Simulation summary

1. AlMg₄La₁₅ (space group P4/mmm): DFT-r2SCAN La 5d partial density of states at the Fermi level per eV per La atom 1.19, La 4f partial density of states at the Fermi level per eV per La atom 0.13, Al 3p partial density of states at the Fermi level per eV per Al atom 0.45